Calculated properties

r²SCAN run on orthorhombic ThPtCd (Pnma, orthorhombic) finished: volume = 23.1 A^3/atom
r²SCAN run on orthorhombic LaB3C3 (Amm2, orthorhombic) finished: total magnetic moment per atom = 0.00 μB/atom
r2SCAN+rVV10 run on USb2O6 (C2/m) finished: electron effective mass = 15.72 mₑ
r2SCAN+rVV10 run on tetragonal ThSe (P4/nmm, tetragonal) finished: total magnetic moment per atom = 0.00 μB/atom
r2SCAN, averaged at 300 K run on LiOH (P4/nmm) finished: direction-averaged hole mass = 3.43 mₑ
DD-RSH-CAM with spin-orbit coupling run on monoclinic Na2MgGeS4 (Pc, monoclinic) finished: calculated DD-RSH-CAM Eg(min. direct) − Eg(fundamental) = 0.00 eV
r²SCAN run on InSnSbO6 (P312) finished: high-frequency dielectric constant ε∞ (r2SCAN) = 4.05
r²SCAN run on tetragonal Mn2NbGe (I4/mmm, tetragonal) finished: largest site-resolved magnetic moment = 3.58 μ_B, saturation magnetization = 0.00 T, unsigned degree of spin polarisation at EF = 0.0 %, energy of the lowest non-ferromagnetic order relative to the ferromagnetic state = -32 meV per magnetic atom
r²SCAN run on monoclinic LiTbW2O8 (C2, monoclinic) (remark: 4f moments left out) finished: total magnetic moment per atom = 0.00 μB/atom
the Bethe-Salpeter equation (on r2SCAN's bands) run on tetragonal Cs2HgPdCl6 (I4/mmm, tetragonal) finished: total oscillator strength of the lowest bright exciton = 1.27 per nm³, ΔEST = 478.1 meV, oscillator strength of the first bright exciton along its strongest polarization direction = 3.8 per nm³, Eb^BSE (lowest singlet exciton) = 0.683 eV, energy offset ΔE of the lowest optically bright exciton from the lowest singlet state = 412 meV, energy of the first non-dark singlet exciton relative to the lowest singlet = 412 meV
r2SCAN, from the optical spectrum run on cubic LiMg2Ir (Fm-3m, cubic) finished: plasma frequency of the Drude term = 5.73 eV
r2SCAN+rVV10 run on rhombohedral PN2H (R3, rhombohedral) finished: volume = 10.0 A^3/atom